Calculated properties

According to r²SCAN on r²SCAN+rVV10 geometries, a C atom (in C2H5O; bonded to 2 H, O and C) of reacted EtOH (split into C2H5O (on Y) and H (on O)) on clean bixbyite Y₂O₃(111) surface (coverage 0.52 per nm²) (remark: other products may be lower) has a ground-state QTAIM charge of C of 0.61 e, a final-state Bader charge of C, including the core-hole charge of -0.53 e and a Bader electrons gained by the adsorbate upon core-hole creation (overestimates the charge transfer) of 0.14. At the r²SCAN on r²SCAN+rVV10 geometries level, a C atom (bonded to 3 H and N; one of 4 alike) of intact adsorbed SiMe2(NMe2)2 on F-terminated α-cristobalite SiO₂(101) (4.9 F/nm²) (coverage 0.61 per nm²) shows a ground-state QTAIM charge of C of 0.24 e, a final-state Bader charge of C, including the core-hole charge of -0.82 e, a Bader electrons gained by the adsorbate upon core-hole creation (overestimates the charge transfer) of 0.09 and a range (max − min) of C 1s shifts over like atoms in the initial-state approximation of 0.22 eV. At the r²SCAN on r²SCAN+rVV10 geometries level, a C atom (in C8H25N4Sn; bonded to 3 H and N; C-N 1.45 Å; one of 6 alike) of reacted Sn(NMe2)4 (turned into C8H25N4Sn (with H from the slab, on Hf and O)) on hydroxyl-covered m-HfO₂(1̄11) with terminal OH at 2.3/nm², bridging OH at 2.3/nm² and H₂O at 2.3/nm² (coverage 0.76 per nm²) (remark: other products may be lower) shows a ground-state QTAIM charge of C of 0.40 e, a final-state Bader charge of C, including the core-hole charge of -0.75 e, a Bader electrons gained by the adsorbate upon core-hole creation (overestimates the charge transfer) of 0.10 and a range (max − min) of C 1s shifts over like atoms in the initial-state approximation of 0.25 eV. According to r2SCAN, C bound to the Ta vacancy in Ta₅N₆ (space group P6₃/mcm) (the lowest of the inequivalent Ta sites, C next to 1 N, host N/Ta displaced off the lattice sites) (remark: the real crystal is probably full of vacancies, unlike this ideal one) has a C Bader charge of -0.73 e and a Bader atomic volume of carbon of 8.4 Å3. According to r²SCAN on r²SCAN+rVV10 geometries, a C atom (bonded to 3 H and Si; one of 5 alike) of intact adsorbed SiMe3(NHSiMe3) on bare Ta(110) (coverage 0.81 per nm²) has a ground-state QTAIM charge of C of -0.70 e and a range (max − min) of C 1s shifts over like atoms in the initial-state approximation of 0.17 eV. At the r²SCAN on r²SCAN+rVV10 geometries level, a C atom (bonded to H, 2 C and Ru, and to Cu of the surface; one of 2 alike) of intact adsorbed Ru(EtCp)2 on clean (111) surface of Cu₂O (coverage 0.81 per nm²) (remark: another termination may be more stable; the surface is metastable, as it has a lower form) shows a ground-state QTAIM charge of C of -0.30 e, a final-state Bader charge of C, including the core-hole charge of -1.24 e and a Bader electrons gained by the adsorbate upon core-hole creation (overestimates the charge transfer) of 0.23. At the r²SCAN on r²SCAN+rVV10 geometries level, a C atom (in C3H8N; bonded to 3 H and N) of reacted Ti(NEtMe)4 (split into C9H24N3Ti (on Si and Ti) and C3H8N (on Ti)) on bare C54-TiSi2(001) (coverage 0.64 per nm²) (remark: the thin slab distorts; the surface is metastable, as it has a lower form; other products may be lower) shows a ground-state QTAIM charge of C of 0.34 e, a final-state Bader charge of C, including the core-hole charge of -0.78 e and a Bader electrons gained by the adsorbate upon core-hole creation (overestimates the charge transfer) of 0.52. According to r²SCAN on r²SCAN+rVV10 geometries, a C atom (in C2H5Zn; bonded to 2 H, C and Zn) of the adsorbed product of the step Si-H* + ZnEt2 → Si-ZnEt* + C2H6 on H/Si₀.₅Ge₀.₅(100)-(2×1) with two H per dimer, one on each atom (coverage 0.82 per nm²) (remark: one random arrangement of the alloy; the product may have lower forms) has a ground-state QTAIM charge of C of -0.29 e, a final-state Bader charge of C, including the core-hole charge of -1.15 e and a Bader electrons gained by the adsorbate upon core-hole creation (overestimates the charge transfer) of 0.44.